Simulation summary

When Se_P in wurtzite-derived N3PZn2 (1 out of 6) is calculated with PBEsol+U, the total magnetization of the cell is 0.999 Bohr magnetons and the largest single-site spin moment (m_max) is 0.329 Bohr magnetons.

When a neutral In vacancy (site 2 of 3) in ScIn6GaN8 (C2/m) (32-atom cell) is calculated with r2SCAN, the total magnetization of the cell is 3 Bohr magnetons and the largest single-site spin moment (m_max) is 0.433 Bohr magnetons.

When V_Ni[0] (site 3 of 3) in Ni5O8 (C2/m) (26-atom supercell) is calculated with r2SCAN (remark: not the ground state; doubtful: two programs disagree under PBEsol), the total magnetization of the cell is 4 Bohr magnetons.

When F_O (site 3 of 4) in B4O7Sr (Pmn21) (1 out of 28) is calculated with r2SCAN+D3(BJ)-ATM, the total magnetization of the cell is 1 Bohr magnetons and the largest single-site spin moment (m_max) is 0.222 Bohr magnetons.

When Ag_Cd (site 2 of 3) in Cd3Te7Zn4 (R3m) (1 out of 9) is calculated with r2SCAN (remark: doubtful: the moment doesn't fit the electron count, so bands are partly filled on this k-mesh), the total magnetization of the cell is 0.555 Bohr magnetons and the largest single-site spin moment (m_max) is 0.065 Bohr magnetons.

We ran revTPSS on Li_i[0] in CoMg2O6W (R3) (40-atom supercell) and found that its total magnetization of the cell is 11 Bohr magnetons and its largest single-site spin moment (m_max) is 2.475 Bohr magnetons.

We ran PBEsol on O_F in scheelite-type BiF4Li (1 out of 16) and found that its total magnetization of the cell is 1 Bohr magnetons and its largest single-site spin moment (m_max) is 0.339 Bohr magnetons.

We ran r2SCAN on F substituting for O (next to 1 Ge and 1 Si) in GeSiN2O (Pc) (1 in 8) and found that its total magnetization of the cell is 1 Bohr magnetons and its largest single-site spin moment (m_max) is 0.182 Bohr magnetons.